Calculated properties

DD-r2SCAN gives Te on Si's site next to Te on Si's site in diamond cubic Si [Fd-3m] (net spin 1 μB at charge +1 and 0 μB at charge 0) (remark: depends on the cell's size) a mass-weighted displacement ΔQ between charge states +1 and 0 of 0.96 amu^½ Å and a maximum atomic displacement between charge states +1 and 0 of 0.06 Å.
HSE06 predicts that W on Hf's site next to a vacancy of O in monoclinic HfO2 [P21/c] (on the O site with 4 Hf neighbours at a mean 2.20 Å, net spin 2 μB at charge +2 and 1 μB at charge +1, in a metastable form at charge +2) has a mass-weighted displacement ΔQ between charge states +2 and +1 of 3.63 amu^½ Å and a maximum atomic displacement between charge states +2 and +1 of 0.16 Å.
HSE06 gives Rh on In's site in zinc-blende InP [F-43m] (net spin 0 μB at charge +2 and 1 μB at charge +1) a mass-weighted displacement ΔQ between charge states +2 and +1 of 2.55 amu^½ Å and a maximum atomic displacement between charge states +2 and +1 of 0.14 Å.
DD-r2SCAN gives Sb_Y in cubic yttrium oxide (6-coordinate Y site, mean Y–O bond length 2.28 Å, spin-only moments 0 μB (charge 0) and 1 μB (charge -1), charge 0 in a higher-lying local minimum) (remark: one charge is never the lowest (negative U)) a mass-weighted displacement ΔQ between charge states 0 and -1 of 6.26 amu^½ Å and a maximum atomic displacement between charge states 0 and -1 of 0.74 Å.
HSE06 predicts that P on Si's site next to a vacancy of Si in 4H-SiC [P63mc] (on the hexagonal site of Si and the quasi-cubic site of Si, net spin 3 μB at charge 0 and 2 μB at charge -1, in a metastable form at charge 0) has a mass-weighted displacement ΔQ between charge states 0 and -1 of 0.71 amu^½ Å and a maximum atomic displacement between charge states 0 and -1 of 0.08 Å.
HISS predicts that Se on As's site next to a vacancy of As in zinc-blende GaAs [F-43m] (net spin 1 μB at charge -1 and 0 μB at charge -2, in a metastable form at charge -1) (remark: one charge is never the lowest (negative U); the same atoms are lower as another defect; it has rearranged away from the named sites) has a mass-weighted displacement ΔQ between charge states -1 and -2 of 2.23 amu^½ Å and a maximum atomic displacement between charge states -1 and -2 of 0.12 Å.
r²SCAN gives S_O in ordered Hf0.5Zr0.5O2 [Pc] (at an O site coordinated by 2 Hf and 1 Zr (mean distance 2.11 Å), magnetic moment 1 μB in charge state +3 and 0 μB in charge state +2, metastable configuration in charge state +3) (remark: one charge is never the lowest (negative U); one charge would lose its carrier to a band) a mass-weighted displacement ΔQ between charge states +3 and +2 of 2.60 amu^½ Å and a maximum atomic displacement between charge states +3 and +2 of 0.23 Å.
r²SCAN predicts that the In_Zn–V_O pair in ZnO (zinc oxide) (overall spin moment 0 μB when the defect charge is +3, 1 μB when it is +2, metastable arrangement when it is +3) (remark: one charge is never the lowest (negative U); the pair isn't bound at some charges; one charge would lose its carrier to a band) has a mass-weighted displacement ΔQ between charge states +3 and +2 of 7.33 amu^½ Å and a maximum atomic displacement between charge states +3 and +2 of 0.59 Å.
DD-r2SCAN gives the Ti_Ga–V_O pair in β-gallium oxide [C2/m] (with the Ga site 6-coordinated by O (⟨d⟩ = 2.00 Å) and the O site 4-coordinated by Ga (⟨d⟩ = 2.01 Å), net spin moment 1 μ_B at q = +2, 0 μ_B at q = +1, q = +1 metastable) (remark: one charge is never the lowest (negative U); it has rearranged away from the named sites; the pair isn't bound at some charges) a mass-weighted displacement ΔQ between charge states +2 and +1 of 12.14 amu^½ Å and a maximum atomic displacement between charge states +2 and +1 of 1.34 Å.
HSE06 gives O interstitial near the amorphous HfO2/amorphous In3GaZn2O8 interface (0.5 Å inside amorphous In3GaZn2O8 from interface 2, 1×Hf + 1×O + 2×Zn bonding in charge state 0, 2×Hf + 1×Zn in charge state -2) (remark: one site in one model; a metastable level; the glass itself may hold the carrier; includes a wider rearrangement of the stack; the defect moves or rebonds away from this site; this method missed its lab check; includes rebonding) a mass-weighted displacement ΔQ between charge states 0 and -1 of 25.4 amu^½ Å.
DD-r2SCAN predicts that the C_Al–V_O pair in sapphire (alumina) (total spin moment of 2 μB in the -1 charge state and 1 μB in the -2 charge state) (remark: the same atoms are lower as another defect; it has rearranged away from the named sites) has a mass-weighted displacement ΔQ between charge states -1 and -2 of 1.56 amu^½ Å and a maximum atomic displacement between charge states -1 and -2 of 0.26 Å.
HSE06 predicts that the Sn_Ga–H_i pair in GaN (gallium nitride) (overall spin moment 1 μB when the defect charge is +1, 0 μB when it is 0, metastable arrangement when it is 0) (remark: one charge is never the lowest (negative U)) has a mass-weighted displacement ΔQ between charge states +1 and 0 of 2.11 amu^½ Å and a maximum atomic displacement between charge states +1 and 0 of 0.28 Å.
r²SCAN gives Fe_Zr in monoclinic zirconia (total spin moment of 5 μB in the -1 charge state and 4 μB in the -2 charge state) a mass-weighted displacement ΔQ between charge states -1 and -2 of 1.36 amu^½ Å and a maximum atomic displacement between charge states -1 and -2 of 0.15 Å.
HISS gives the N_O–H_i pair in c-indium oxide (overall spin moment 0 μB when the defect charge is +2, 1 μB when it is +1, metastable arrangement when it is +2) (remark: one charge is never the lowest (negative U)) a mass-weighted displacement ΔQ between charge states +2 and +1 of 5.80 amu^½ Å and a maximum atomic displacement between charge states +2 and +1 of 0.89 Å.
HISS gives the Zr_Si–O_i pair in alpha-quartz silica [P3_221] (total spin moment of 0 μB in the 0 charge state and 1 μB in the -1 charge state) a mass-weighted displacement ΔQ between charge states 0 and -1 of 4.90 amu^½ Å and a maximum atomic displacement between charge states 0 and -1 of 0.64 Å.
HSE06 gives V_B in c-boron nitride (total spin moment of 1 μB in the -2 charge state and 0 μB in the -3 charge state) a mass-weighted displacement ΔQ between charge states -2 and -3 of 0.50 amu^½ Å and a maximum atomic displacement between charge states -2 and -3 of 0.06 Å.
HSE06 gives interstitial H near the interface of SiO2 on Si0.5Ge0.5(001) strained to Si (0.6 Å into the amorphous SiO2 from interface 1, bonded to 2 Si at charge +1, bonded to 1 Si at charge -1) (remark: one site in one model; its rebonding leaves an atom further out short of a bond; this method missed its lab check; includes rebonding) a mass-weighted displacement ΔQ between charge states +1 and -1 of 7.8 amu^½ Å.
HSE06 predicts that V_P in GaP (gallium phosphide) (total spin moment of 0 μB in the +1 charge state and 1 μB in the 0 charge state) (remark: one charge is never the lowest (negative U)) has a mass-weighted displacement ΔQ between charge states +1 and 0 of 5.13 amu^½ Å and a maximum atomic displacement between charge states +1 and 0 of 0.36 Å.
HISS gives Ge_Hf in HfSiO4 (hafnium silicate) [I4_1/amd] (total spin moment of 0 μB in the 0 charge state and 1 μB in the -1 charge state) (remark: one charge is never the lowest (negative U)) a mass-weighted displacement ΔQ between charge states 0 and -1 of 3.54 amu^½ Å and a maximum atomic displacement between charge states 0 and -1 of 0.28 Å.
DD-r2SCAN predicts that Re_Ti in rutile (titanium dioxide) (overall spin moment 2 μB when the defect charge is +1, 3 μB when it is 0, metastable arrangement when it is +1) (remark: depends on the cell's size) has a mass-weighted displacement ΔQ between charge states +1 and 0 of 1.84 amu^½ Å and a maximum atomic displacement between charge states +1 and 0 of 0.08 Å.
HSE06 gives interstitial O near the interface of amorphous Al2O3 on amorphous InGa3Zn2O8 (5.8 Å into the amorphous InGa3Zn2O8 from interface 1, bonded to 1 O at charge +2, bonded to 1 Ga + 2 In + 1 Zn at charge -2) (remark: one site in one model; the defect moves or rebonds away from this site; its depth differs with its charge; this method missed its lab check; includes rebonding) a mass-weighted displacement ΔQ between charge states 0 and -2 of 15.0 amu^½ Å.
HISS predicts that B_Be in wurtzite beryllium oxide (overall spin moment 1 μB when the defect charge is -2, 0 μB when it is -3, metastable arrangement when it is -2) (remark: one charge is never the lowest (negative U)) has a mass-weighted displacement ΔQ between charge states -2 and -3 of 4.26 amu^½ Å and a maximum atomic displacement between charge states -2 and -3 of 0.74 Å.
DD-r2SCAN gives the O_N–H_i pair in beta-silicon nitride (3-coordinate N site, mean N–Si bond length 1.74 Å, spin-only moments 1 μB (charge -1) and 0 μB (charge -2), charge -1 in a higher-lying local minimum) (remark: one charge is never the lowest (negative U); it has rearranged away from the named sites; the pair isn't bound at some charges) a mass-weighted displacement ΔQ between charge states -1 and -2 of 5.24 amu^½ Å and a maximum atomic displacement between charge states -1 and -2 of 0.94 Å.
HSE06 gives interstitial Ga near the interface of amorphous SiO2 on amorphous InGaZnO4 (model 2) (0.5 Å into the amorphous InGaZnO4 from interface 2, bonded to 5 O at charge +3, bonded to 1 In + 3 O at charge +1) (remark: one site in one model; one charge is only metastable; the glass itself may hold the carrier; includes a wider rearrangement of the stack; the defect moves or rebonds away from this site; not converged with the cell's size; its depth differs with its charge; this method missed its lab check; includes rebonding) a mass-weighted displacement ΔQ between charge states +3 and +1 of 46.0 amu^½ Å.